DFT results

## Ge2SSe, sheet
GGA-PBEsol results
theoretical bandgap energy: 1.0 eV

## hafnium tungstate (#164)
HSEsol results
theoretical bandgap energy: 5.0 eV

## Cu2K4AsSb (#38)
rev-vdW-DF2 results
theoretical bandgap energy: 1.0 eV

## CsBrF6 (R-3m), -1.5% uniaxial strain along [0001]
HSE06 hybrid DFT results
theoretical bandgap energy: 5.2 eV

## Al2NaAgTe4 (#82), on the lattice of AgCuAl2Te4
HSE06 hybrid DFT results
theoretical bandgap energy: 3.0 eV

## anti-CdCl2-type cesium oxide (#166), +3% biaxial strain in the (0001) plane, other dimensions held
PBE0@PBE results
theoretical bandgap energy: 2.8 eV
experiment: unstrained Cs2O (R-3m): band gap 2.0 eV (approximate)

## Al4SnNi7 (#164)
HSE06 hybrid DFT results
theoretical bandgap energy: 0.0 eV

## Bi3Sr4SbO14 (#12), on the lattice of Ca4Bi3SbO14
GGA-PBEsol results
theoretical bandgap energy: 0.6 eV

## H2TeNF5 (#4), at 1.5 GPa
DD-r2SCANH results
theoretical bandgap energy: 6.7 eV

## PbAuF5 (P-1)
PBE0+SOC results
theoretical bandgap energy: 3.1 eV

## Ni3Mg2As (#166)
AM05 results
theoretical bandgap energy: 0.0 eV

## OsMoKO6 (#149)
HSE06 hybrid DFT results
theoretical bandgap energy: 1.3 eV

## Kr (Fm-3m), at 2 GPa
MS1 results
theoretical bandgap energy: 8.5 eV
experiment: Kr (solid, Fm-3m) at ambient pressure: band gap 11.7 eV (from Wannier series limit, n=2 and 3 lines, optical exciton series)

## cesium lead bromide (#127), -3% uniaxial strain along [001]
TASK results
theoretical bandgap energy: 3.1 eV

## WHfN2 (#174), -0.8% biaxial strain in the (10-10) plane
sX-LDA results
theoretical bandgap energy: 0.0 eV

## NbLuSe4 (#15), +0.5% biaxial strain in the (001) plane
HSE06 hybrid DFT results
theoretical bandgap energy: 0.3 eV